Task: estimate the transition-state theory on HSE06-D3(BJ)//r2SCAN+rVV10 with a ωB97M-V cluster correction result for the etch step (*Si)2(*SiH)Ge(OH) + H2O(g) → (*Si)(*SiH)Ge(OH)2 + *SiH (H2O breaking the Ge-Si back bond) on H-covered Si₀.₅Ge₀.₅(100) surface (2×1, 1 H on each dimer atom) (site: Ge, initial bonds: O 1.81 Å, Si 2.40 Å, Si 2.42 Å, Si 2.46 Å, bond broken: 2.42 Å, cell area: 1.22 nm²) (remark: r2SCAN+rVV10 missed its lab check on barriers; one random arrangement of the alloy).
Answer: log10 of the rate of passage through the TS in s⁻¹ per free site from the gas-phase reactant at 1 Torr and 25 °C -21.6, log10 of the rate of passage through the TS in s⁻¹ per free site from the gas-phase reactant at 1 Torr and 250 °C -11.6, log10 of the rate of passage through the TS in s⁻¹ per free site from the gas-phase reactant at 1 Torr and 600 °C -6.2, log10 of the forward rate constant (s⁻¹) at 25 °C, starting from the adsorbed reactant -19.2, log10 of the forward rate constant (s⁻¹) at 250 °C, starting from the adsorbed reactant -6.2 and log10 of the forward rate constant (s⁻¹) at 600 °C, starting from the adsorbed reactant 0.7

Q: What does r2SCAN+rVV10 give for a shorted capacitor of wurtzite AlN (0001) between Ir(110) electrodes (8 cation planes thick, fcc Ir strained to fit the film, abrupt single-domain model, at the interface that the polarization points toward) (remark: not checked against measurements)?
A: The N_contacts/A for Al(film)–Ir(electrode) is 31.2 per nm², the minimum d(Al–Ir) across the interface (film Al, electrode Ir) is 2.48 Å and the mean contact distance between the film's aluminum and the electrode's iridium atoms is 2.77 Å.